First-principles data

HfGeTe in P4/nmm was studied in r²SCAN+D4, where its density ρ equals 9.03 g cm⁻³ and its density of states at the Fermi level equals 0.197 per eV per atom. Measurements on HfGeTe (P4/nmm) find a density of 9.88 g/cm³ (tetragonal, X-ray density).

Within r²SCAN+rVV10, BaZnPbSb in I4/mmm, No. 139 is found to have a density ρ of 7.13 g cm⁻³, a formation energy ΔEcp relative to the most competing phases of 94 meV per atom, an E_coh per atom of 3.04 eV/atom and a density of states at the Fermi level of 0.33 per eV per atom.